Calculated properties

Crystal & Space group & Theory & Result \\
\hline
Sr12Zn5In & Immm & r2SCAN & mean Bader effective charge Q_B of Sr 1.00 e; mean Bader effective charge Q_B of Zn -1.85 e; mean Bader effective charge Q_B of In -2.76 e \\
YNiZn3 & P21/m & r2SCAN & mean Bader effective charge Q_B of Y 1.62 e; mean Bader effective charge Q_B of Ni -0.70 e; mean Bader effective charge Q_B of Zn -0.31 e \\
Sc2MgSn2 & P4/mbm & r2SCAN & mean Bader effective charge Q_B of Sc 1.41 e; mean Bader effective charge Q_B of Mg 1.28 e; mean Bader effective charge Q_B of Sn -2.06 e \\
RhOF & Pmmn & r2SCAN+rVV10 & mean Bader effective charge Q_B of Rh 1.48 e; mean Bader effective charge Q_B of O -0.88 e; mean Bader effective charge Q_B of F -0.60 e \\
TlPu2O6 & P312 & r2SCAN+U & mean Bader effective charge Q_B of Tl 1.65 e; mean Bader effective charge Q_B of Pu 2.52 e; mean Bader effective charge Q_B of O -1.12 e \\
ZnSnSbP & Cc & r2SCAN+rVV10 & mean Bader effective charge Q_B of Zn 0.50 e; mean Bader effective charge Q_B of Sn 0.68 e; mean Bader effective charge Q_B of Sb -0.36 e; mean Bader effective charge Q_B of P -0.83 e \\
Ba6RhPdAu2 & R3 & r2SCAN & mean Bader effective charge Q_B of Ba 1.04 e; mean Bader effective charge Q_B of Rh -1.84 e; mean Bader effective charge Q_B of Pd -1.57 e; mean Bader effective charge Q_B of Au -1.41 e \\
HfTcPtAl & F-43m & r2SCAN & mean Bader effective charge Q_B of Hf 1.69 e; mean Bader effective charge Q_B of Tc -1.18 e; mean Bader effective charge Q_B of Pt -2.29 e; mean Bader effective charge Q_B of Al 1.78 e \\